| Crystal | Symmetry | Case | Method | Remark | Result |
|---|---|---|---|---|---|
| Ti2C | P-3m1 | - | DFT-r2SCAN | - | mean atomic volume 13.3 Å³ per atom |
| ordered In0.25Al0.75Se | P6_3mc | P = 4.5 GPa | HSE06+D3(BJ) | - | mean atomic volume 22.5 Å³ per atom |
| YAgSe2 | P2/m | - | DFT-PBEsol | - | static relative permittivity 16.3 |
| Al3Zr | P4/mmm | cell parameters taken from Mg3Zr | rSCAN | - | near-Fermi-level density of states (DOS, window half-width ≈ 0.2 eV) 0.750 states/eV per atom; average Fermi velocity 4.395 10⁵ m/s |
| SnTiTe4 | P2/m | P = 1.5 GPa | HSE06+D3(BJ) | - | mean atomic volume 26.9 Å³ per atom |
| CaGeSeO6 | P312 | - | DFT-r2SCAN | doubtful | reciprocal of the direction-averaged inverse hole effective mass 5.805 mₑ |
| FrGaO2 | I-42d | -2.4% biaxial strain in the (001) plane | PET-MAD-S 1.6 (machine-learned potential) | - | mean atomic volume 18.6 Å³ per atom |
| ZrCoZn | Cmcm | uniaxial [001] strain of -1.6% | DFT-HSE06 | - | computed bandgap energy 0.00 eV |
| ordered Ga0.25Al0.75N | Amm2 | (001)-plane biaxial strain: -1% | DFT-r2SCAN | - | elastic strain energy 2.117 meV per atom; avg. in-plane stress (+ = tension) -3.066 GPa |
| Zr2Pt2Se7Te | P3m1 | uniaxial [1-100] strain of +1.5% | TM | - | near-Fermi-level density of states (DOS, window half-width ≈ 0.4 eV) 0.250 states/eV per atom |
| MnFeB2 | Amm2 | - | HISS | - | mean atomic volume 8.7 Å³ per atom |
| HfTaNbC3 | Imm2 | uniaxial [100] strain of -1.5% | SevenNet-0 (machine-learned potential) | - | elastic strain energy 2.553 meV per atom; uniaxial stress (tension positive) -4.649 GPa |
| LaSc2Ga2N5 | R-3m | - | PET-OMAD-S (machine-learned potential) | - | heat of formation -1.05 eV/atom |
| In4NAs2Bi | R3m | on the lattice of In4NAs2Sb | PET-OMAD-S (machine-learned potential) | without LO-TO splitting | highest-frequency Γ mode without LO–TO splitting 510 cm-1 |
| Pb6CdSe7 | I4/mmm | - | DFT-PBEsol | - | heat of formation -0.52 eV/atom |
| HfZrMoTe6 | P3m1 | - | DFT (LDA) | - | heat of formation -0.57 eV/atom |
| ordered WS1.25Se0.75 | P3m1 | - | rVV10 | - | mean atomic volume 19.6 Å³ per atom |
| SnIn2Se4 | R-3m | - | DFT (LDA) | - | frequency of the lowest Γ-point optical mode (negative values denote imaginary frequencies) 19.18 cm-1 |
| beta-BaHfP2O8 | - | - | DFT-PBEsol | - | G_H 42.42 GPa; E_VRH 106.1 GPa; C11 169.7 GPa; C12 77.71 GPa; C13 30.68 GPa |
| Sr2MnO2F2 | I4/mmm | cell parameters taken from Sr2CuO2F2 | DFT-PBEsol | - | total magnetic moment per atom 0.48 μB per atom |
| Hf2GeS4Se2 | Cm | cell parameters taken from Hf2ZrS4Se2 | rVV10 | - | frequency of the lowest Γ-point optical mode (negative values denote imaginary frequencies) -64.82 cm-1 |
| CuPN2 | I-42d | - | DFT-r2SCAN | - | mean atomic volume 9.6 Å³ per atom |
| Rb2SrCd2S4 | C2/m | - | DFT-PBEsol | - | reciprocal of the direction-averaged inverse hole effective mass 1.048 mₑ; G_H 14.47 GPa; E_VRH 36.70 GPa; ν_H 0.268; isotropic aggregate V_P 3.359 km s⁻¹ |
| TeS | P1 | - | DFT-r2SCAN | doubtful: it relaxed to a cell whose proportions differ from the given one's by over 8% | mean atomic volume 30.9 Å³ per atom |